crystal, space group, system, theory, minimum pitch between two waveguides at 633 nm [nm]
double perovskite strontium yttrium tantalate, -, -, "MPB, on r2SCAN with the gap of HSE06", 1177
Zr3TiSn4O12, Pm, -, "MPB, on r2SCAN with the gap of HSE06", 768
Ca2Si5N8, Cc, -, "MPB, on r2SCAN with the gap of HSE06", 1160
cubic KTO, -, -, "MPB, on r2SCAN with the gap of HSE06", 965
scheelite-type BaWO4, I41/a, "gap: G0W0, wavelength: 633, height: 127", "MPB, on r2SCAN with the gap of G0W0@r2SCAN", 1493